r2SCAN+rVV10 predicts that an I atom (in I3Ti; bonded to Ti, and to Hf of the surface) of reacted TiI4 (split into I3Ti (on Hf and O) and I (on Hf)) on bare monoclinic HfO2(-111) (coverage 0.76 per nm²) (remark: other products may be lower) has an I–Ti bond length of 2.75 Å, an I(adsorbate)-Hf(surface) bond distance of 3.09 Å and a height above the topmost non-hydrogen atom of the adsorbate-free surface of 1.7 Å.
r2SCAN+rVV10 gives an I atom (in I3Ti; bonded to Ti, and to W of the surface) of reacted TiI4 (split into I3Ti (on W) and I (on W)) on clean W(110) (surface coverage 0.88 nm⁻²) (remark: other products may be lower) an I–Ti bond length of 2.76 Å, an I(adsorbate)-W(surface) bond distance of 2.86 Å and a height above the topmost non-hydrogen atom of the adsorbate-free surface of 3.0 Å.